Computed values

With PBEsol+SOC, we obtain for Pb2MnWO6 (C2/m) (remark: doubtful: the gap is so narrow that the bands may be crossed or inverted) a theoretical band gap of 0.0 eV.

Calculations on the calcium gold arsenide CaAuAs (P-6m2) with PET-OMAD-S (machine-learned potential) yield a lowest optical phonon at the zone centre (negative if imaginary) of 28.00 cm⁻¹.

With PET-MAD-S 1.6 (machine-learned potential), we obtain for Sn<sub>2</sub>As<sub>2</sub>Se<sub>5</sub> (P-3m1) (P-3m1 configuration, 14% heteroatomic pairs) (remark: doubtful: it includes the strain energy of another functional's geometry) an energy relative to the P-3m1 order with 29% unlike pairs of -4.588 meV/atom.

With PBEsol, we obtain for YLuSi<sub>2</sub>O<sub>7</sub> (C2) a hole mass (harmonic mean over directions) of 2.628 m_e.

With SevenNet-0+D3(BJ) (machine-learned potential), we obtain for the gallium aluminum nitride Ga<sub>3</sub>Al<sub>5</sub>N<sub>8</sub> (P1) (P1 configuration, 58% heteroatomic pairs) a volume of 11 Å³/atom.

With PET-OMat-S (machine-learned potential), we obtain for MnCoIn intermetallic (I4mm) a shear modulus (Hill average) of 51.18 GPa, a Young's modulus (Hill average) of 132.9 GPa, an elastic constant C11 of 151.1 GPa, an elastic constant C12 of 85.35 GPa, an elastic constant C13 of 93.77 GPa and an elastic constant C33 of 138.2 GPa.

With MACE-MPA-0 (machine-learned potential), we obtain for Mn<sub>3</sub>Al<sub>3</sub>SiGe<sub>2</sub> (Aem2) a volume of 13 Å³/atom.

Calculations on Ga6AlN2As5 (Cm) (-2.4% uniaxial strain along [010]) with r2SCAN yield a volume of 19 Å³/atom.

With rSCAN, we obtain for Mg<sub>2</sub>C<sub>3</sub> (magnesium sesquicarbide) (Pnnm) a theoretical band gap of 2.0 eV.

With EAM (force field), we obtain for Co<sub>4</sub>PdPt<sub>3</sub> intermetallic (P-6m2) a bulk modulus of 229 GPa.

Calculations on Au<sub>7</sub>AgCuSn<sub>3</sub> intermetallic (Imm2) (uniaxially strained by +2.4% along [010]) with PBEsol yield a density of states within about 0.4 eV of the Fermi level of 0.301 states/eV per atom, an energy relative to the unstrained cell of 1.595 meV/atom and a uniaxial stress, positive in tension of 1.149 GPa.

With PBEsol, we obtain for MnAu intermetallic (Pm-3m) a net moment of 0.0 μB/atom.

Calculations on the ruthenium iron phosphide RuFeP<sub>2</sub> (P2<sub>1</sub>/m) (ε<sub>biax</sub> = +1% in the (001) plane) with r2SCAN yield a net moment of 0.1 μB/atom.

With evGW0@r²SCAN, we obtain for Cl (P21/c) a theoretical band gap of 5.1 eV.

Calculations on NiAlPb intermetallic (F-43m) with mBEEF yield a density of states within about 0.2 eV of the Fermi level of 0.339 states/eV per atom and a mean Fermi velocity of 9.664 10⁵ m/s.

Calculations on AgCuZnSiSe<sub>4</sub> (I-4) with optPBE-vdW yield an onset of strong absorption (10 per μm) of 1.566 eV, a reflectance at 589 nm of 27.52 %, a refractive index at 589 nm of 3.042, an extinction coefficient at 589 nm of 0.671, a refractive index at 193 nm of 2.028 and an extinction coefficient at 193 nm of 2.054.